| Compound | Space group | Case | Functional | Remark | Result |
|---|---|---|---|---|---|
| HfV6Rh | P2_1/m | - | DFT-r2SCAN | - | highest magnetic moment on any atom 1.22 μ_B; spontaneous magnetization 0.00 T; spin polarization ratio at the Fermi energy (absolute value) 0.00 % |
| GaAl2MoTe6 | P2/c | - | r2SCAN+rVV10 | - | formation energy per atom -0.26 eV/atom |
| MgTi14O25 | P1 | - | r2SCAN+U | - | G-modulus 70 GPa; modulus of elasticity 186 GPa |
| β-NaFeO2-type LiInSe2 | - | - | r2SCAN+rVV10 | - | incompressibility 35 GPa |
| AuIrO4 | C2/m | - | r2SCAN+rVV10 | the magnetic order is undecided | magnetic moment per atom 0.06 μB/atom |
| NiPd2 | P4/mmm | - | DFT-r2SCAN | - | mass per unit volume 11.04 g/cc; ΔE vs. competing phases 22 meV per atom; cohesive energy 4.28 eV/atom; density of states at the Fermi level 0.98 per eV per atom |
| CsFeO2 | Cmce | - | DFT-HSE06 | - | magnetic moment per atom 0.00 μB/atom |
| CoNiPt2 | P4/mmm | - | DFT-r2SCAN | - | G-modulus 104 GPa; modulus of elasticity 271 GPa |
| HfO(CO3) | Pbca | - | r2SCAN+rVV10 | - | mass per unit volume 6.78 g/cc; ΔE vs. competing phases 6 meV per atom; cohesive energy 6.92 eV/atom |
| SrCuO2 | Cmcm | - | DFT-r2SCAN | - | modulus of elasticity 125 GPa |
| Mg2NbN3 | P4_2/mmc | - | DFT-r2SCAN | - | mass per unit volume 3.14 g/cc; ΔE vs. competing phases 471 meV per atom; cohesive energy 4.81 eV/atom; density of states at the Fermi level 0.18 per eV per atom |
| zinc-blende MnTe | - | double counting: fixed, bands: pbesol, kelvin: 600 | PBEsol+DMFT at 600 K with a fixed double counting | - | minimum of the magnetic-ion character at the VBM and at the CBM (DMFT, 0 if gapless or if the gap is set by a wide band) 24 %; average long-lived magnetic moment of the Mn atoms from DMFT 4.32 μ_B |
| BiPoONF2 | Pmm2 | - | DFT-r2SCAN | - | mass per unit volume 8.94 g/cc; ΔE vs. competing phases 363 meV per atom; cohesive energy 3.45 eV/atom |
| InTi3N5 | P6_3/mmc | - | DFT-r2SCAN | - | theoretical E_gap 0.00 eV |
| Sr3Sc2P4 | C2/c | - | DFT-r2SCAN | - | average volume per atom 27.7 Å^3/atom |
| NbMo2O6 | Pc | - | r2SCAN+U | - | maximum altermagnetic splitting ΔE_max 0.17 eV; mean altermagnetic spin-splitting energy ⟨ΔE⟩ 0.033 eV; altermagnetic (AM) stabilisation energy ΔE = min(E_non-AM) − min(EAM) 6.0 meV per magnetic atom |